Simulation summary

r2SCAN meta-GGA run on Cu3In (space group #194), substitutional tin impurity at the indium site (SnIn), substitution level 1/6 finished: unit-cell parameter a = 5.455 angstrom, lattice constant c = 4.315 angstrom, ⟨dNN⟩ (dopant site, 12-fold coordination) = 2.728 angstrom, relative change in mean atomic volume = 0.273 %
r2SCAN meta-GGA run on CaLa2CoO6 (space group #148), substitutional zirconium impurity at the lanthanum site (ZrLa), substitution level 1/8 finished: unit-cell parameter a = 5.718 angstrom, lattice constant c = 13.47 angstrom, ⟨dNN⟩ (dopant site, 6-fold coordination) = 2.153 angstrom, relative change in mean atomic volume = -0.102 %
r2SCAN meta-GGA run on HfCu8In3 (space group Cm), Sn substituting for In (next to 12 Cu, 3 Hf and 1 In), 1 in 9 finished: unit-cell parameter a = 8.595 angstrom, lattice parameter b = 4.969 angstrom, lattice constant c = 8.655 angstrom, ⟨dNN⟩ (dopant site, 16-fold coordination) = 2.956 angstrom, relative change in mean atomic volume = 0.178 %
r2SCAN meta-GGA run on Ba2Zn7Al (space group #115) finished: unit-cell parameter a = 4.466 angstrom, lattice constant c = 11.08 angstrom